DFT results

With r2SCAN+U, we obtain for Fe2SnCl6 (C2/m) a net magnetic moment of 0.0 μB per atom.

Calculations on NpHBr2 (P63/mmc) with r2SCAN+rVV10 yield a net magnetic moment of 0.0 μB per atom.

With r2SCAN+rVV10, we obtain for RbYCuBr6 (P1) a net magnetic moment of 0.0 μB per atom.

Calculations on BaLa2P (R-3m) with r2SCAN+rVV10 yield a net magnetic moment of 0.3 μB per atom.

Calculations on Cs3RuF6 (C2/m) with r2SCAN meta-GGA yield a net magnetic moment of 0.1 μB per atom.

Calculations on Ba4Y2Cu5FeO14 (Cmmm) with r2SCAN+U yield a net magnetic moment of 0.0 μB per atom.

With r2SCAN+U, we obtain for Bi2MnTiO6 (Pm) a net magnetic moment of 0.0 μB per atom.

Calculations on Rb2ZnNp2S6 (C2/m) with r2SCAN+rVV10 yield a net magnetic moment of 0.0 μB per atom.

With r2SCAN meta-GGA, we obtain for MnNi4Pt (F-43m) a net magnetic moment of 1.1 μB per atom.

Calculations on C6H9ClCuN2O4 (P-1) with r2SCAN+rVV10 yield a net magnetic moment of 0.0 μB per atom.

Calculations on Ti2CrPd9 (P4/mmm) with r2SCAN meta-GGA yield a net magnetic moment of 0.0 μB per atom.

With r2SCAN+rVV10, we obtain for Rb3Np2S7 (Cmmm) a net magnetic moment of 0.0 μB per atom.

With r2SCAN+U+rVV10, we obtain for Tl2Mn2Br7 (P-1) a net magnetic moment of 0.0 μB per atom.

With r2SCAN+U+rVV10, we obtain for WSe6ICl6 (P-1) a net magnetic moment of 0.1 μB per atom.

With r2SCAN meta-GGA, we obtain for Ce2Pt4Si2P (Cm) a net magnetic moment of 0.0 μB per atom.

Calculations on CuMg30VO32 (Pmmm) with r2SCAN+U yield a net magnetic moment of 0.0 μB per atom.

Calculations on Na2Fe(SO4)2·4H2O (P21/c) with r2SCAN+U yield a net magnetic moment of 0.2 μB per atom.

Calculations on CoIrSi (Pnma) with r2SCAN meta-GGA yield a net magnetic moment of 0.5 μB per atom.

Calculations on In2NpO6 (P42/mnm) with r2SCAN+U yield a net magnetic moment of 0.0 μB per atom.

With r2SCAN meta-GGA, we obtain for La5Cu2Ag (I4/mcm) a net magnetic moment of 0.3 μB per atom.

Calculations on Rb2Co[B6O7(OH)6]2·4H2O (P-1) with r2SCAN+U yield a net magnetic moment of 0.0 μB per atom.

With r2SCAN+rVV10, we obtain for VSbS3 (Pnma) a net magnetic moment of 0.4 μB per atom.

Calculations on Cu3TiBr2F6 (C2/m) with r2SCAN+U yield a net magnetic moment of 0.1 μB per atom.

Calculations on MnVF4 (P21/c) with r2SCAN+U yield a net magnetic moment of 0.0 μB per atom.